Calculations on rhombohedral WCu [R-3m, #166] with GGA-PBEsol yield a density of states within about 0.2 eV of the Fermi level of 0.615 states/eV per atom and a mean Fermi velocity of 5.746 10⁵ m/s.

With PW91, we obtain for cubic GeCo [Pm-3m, #221] a density of states within about 0.2 eV of the Fermi level of 0.654 states/eV per atom, a mean Fermi velocity of 3.643 10⁵ m/s, a spin polarisation near the Fermi level of -36.95 % and a largest spin moment on one atom of 0.752 μB.

Calculations on rhombohedral SnGe<sub>5</sub>Si<sub>2</sub> [R3m, #160] ((0001) plane strained biaxially by -0.75%) with r²SCAN yield a density of states within about 0.2 eV of the Fermi level of 0.037 states/eV per atom.

Calculations on orthorhombic WVO<sub>4</sub> [Cmmm, #65] ([100] axis strained uniaxially by +2.4%) with LDA yield a density of states within about 0.2 eV of the Fermi level of 0.665 states/eV per atom, a spin polarisation near the Fermi level of 8.33 % and a largest spin moment on one atom of 0.910 μB.

With GGA-PBE, we obtain for NaCl-type cadmium telluride ([110] axis strained uniaxially by -0.75%) a density of states within about 0.2 eV of the Fermi level of 0.439 states/eV per atom and a mean Fermi velocity of 5.452 10⁵ m/s.

With GGA-PBEsol, we obtain for cubic InBSH<sub>4</sub> [F-43m, #216] (constrained to the InBSF<sub>4</sub> lattice) a density of states within about 0.2 eV of the Fermi level of 0.225 states/eV per atom.

With PBEsol+SOC, we obtain for trigonal Sn<sub>3</sub>Ge<sub>2</sub>C [P3m1, #156] (under biaxial strain of -3.6% in the (0001) plane, other dimensions fixed) a density of states within about 0.2 eV of the Fermi level of 0.298 states/eV per atom.

With GGA-PBEsol, we obtain for orthorhombic AgNiCu<sub>2</sub>Al<sub>4</sub> [Pmmm, #47] a density of states within about 0.2 eV of the Fermi level of 0.226 states/eV per atom.

Calculations on cubic lanthanum antimonide (LaSb) [Fm-3m, #225] (constrained to the YSb lattice) with AM05 yield a density of states within about 0.2 eV of the Fermi level of 0.195 states/eV per atom and a mean Fermi velocity of 5.134 10⁵ m/s.

Calculations on orthorhombic PtPdGe<sub>2</sub> [Pmn2<sub>1</sub>, #31] (uniaxially strained by +2% along [100], zero transverse strain) with GGA-PBE yield a density of states within about 0.2 eV of the Fermi level of 0.299 states/eV per atom, an energy relative to the unstrained cell of 3.637 meV/atom and a uniaxial stress, positive in tension of 3.279 GPa.

Calculations on orthorhombic PtSi [Pnma] (+4.5% shear strain between [001] and [100]) with GGA-PBEsol yield a density of states within about 0.2 eV of the Fermi level of 0.238 states/eV per atom.

Calculations on rhombohedral strontium disilicide (SrSi<sub>2</sub>) [R-3m, #166] with GGA-PBEsol yield a density of states within about 0.2 eV of the Fermi level of 0.228 states/eV per atom, a mean Fermi velocity of 4.456 10⁵ m/s, a shear modulus (Hill average) of 43.05 GPa, a Young's modulus (Hill average) of 104.3 GPa, an elastic constant C11 of 119.6 GPa and an elastic constant C12 of 38.04 GPa.